{"formula": "C10H16N2O3Se4", "sg": "C2/c", "xc": "HSE06+D3(BJ)", "computed band gap [eV]": 3.39}
{"formula": "ReW3S4Te4", "sg": "Pm", "xc": "rev-vdW-DF2", "computed band gap [eV]": 0.00}